Simulation summary

1. VTaMoNbS$_{8}$ [Pmmm, no. 47]: SevenNet-l3i5 (machine-learned potential) (remark: doubtful: the cell and its end members may not have kept one structure) energy of mixing from NbMoV2S8 and NbMoTa2S8 in the Pmmm structure -10.36 meV/atom